DFT results

| compound | symmetry | case | theory | S (900 K, doping 1e+18 cm⁻³) [μV K⁻¹] | S (900 K, doping 1e+19 cm⁻³) [μV K⁻¹] | S (900 K, doping 1e+20 cm⁻³) [μV K⁻¹] | S (900 K, doping 1e+21 cm⁻³) [μV K⁻¹] |
|---|---|---|---|---|---|---|---|
| alpha-Zn2V2O7 | C2/c | electrons | HSE06+SOC | -778 | -580 | -381 | -181 |